a-InZnO (In:Zn = 1:5), Zn atom (bonded to 4 O; 3.64 Å from the defect) at an O vacancy (charge 0; the missing O was bonded to 4 Zn; nearest metals Zn at 1.6 Å, Zn at 1.7 Å, Zn at 1.8 Å, Zn at 2.5 Å and In at 3.0 Å) / LAK on r2SCAN geometries (remark: such values missed their lab check; a learned potential made the glass; it may ionize in a larger cell; the sign means little, as η is near 1) / C_Q (e²qQ/h) of ⁶⁷Zn: -37.0 MHz